1. Zr<sub>3</sub>Te<sub>4</sub> in P6<sub>3</sub>/m, No. 176: r2SCAN+rVV10 field gradient Vzz (Zr) 3.48 ×10²¹ V/m², field gradient's asymmetry (Zr) 0.53, quadrupole coupling size (Zr) 14.8 MHz, highest NQR line (Zr) 4.23 MHz
2. Y<sub>2</sub>Zn<sub>3</sub>Sn in Pmm2, No. 25: DFT-r2SCAN electrons per atom (filled shells, Y 4d) 2.5, band centre from the Fermi level (filled shells, Y 4d) -1.99 eV, electrons per atom (filled shells, Zn 3d) 9.9, band centre from the Fermi level (filled shells, Zn 3d) -7.42 eV, electrons per atom (filled shells, Sn 5s) 1.4, band centre from the Fermi level (filled shells, Sn 5s) -8.02 eV
3. RhSbS<sub>4</sub> in C2/m, No. 12: DFT-r2SCAN r2SCAN gap without the coupling 1.31 eV
4. AuInSb in P3m1, No. 156: r2SCAN+rVV10 unscreened plasma energy of free electrons 8.33 eV, least unscreened plasma energy over polarisations 7.87 eV, lowest plasmon 10.56 eV, plasmonic quality −ε1/ε2 at 633 nm 0.99, sunlight absorbed by an opaque piece 19 %, daylight through a 10 nm film 14 %